Calculated properties

TiCu$_8$ (100) surface [I4/mmm], 7.7 Å film by HSE06 hybrid DFT → electron work function 4.52 eV
Ni$_5$Ga$_4$Al (110) surface [P4/mmm], 4.1 Å film by DFT-LDA → electron work function 4.96 eV